{"compound": "rutile polymorph of TiO2", "system": "(101) film strained 25% of the way to the lattice of SnO2, space group P1, the ideal rutile cell's axes, single domain at 0 K and fixed strain", "method": "PBEsol", "remark": "the same calculation in r2SCAN+rVV10 missed its lab check; its symmetry isn't settled; r2SCAN+rVV10 missed a lab check of how strain shifts anatase's soft mode; undoped rutile TiO2 comes out much too soft", "P_ind normal to the film (E = 1 MV/cm, softer sense) [μC cm⁻²]": 36.10, "energy-storage density W at 1 MV/cm normal to the film in the softer sense [J/cm³]": 12.07}